Calculated properties

Ag5Au (#189), (10-10) slab, 12.9 Å film by HSE (remark: doubtful: it includes the strain energy of another functional's geometry) => surface energy 0.88 J m-2